At the EAM (force field) level, NiMoTi2 (P4/mmm, no. 123) (lattice fixed to that of Ti2MoPd) shows a bulk elastic modulus of 108 GPa. According to MACE-MPA-0 (machine-learned potential), PbIr3B (R-3m, no. 166) has a bulk elastic modulus of 217 GPa.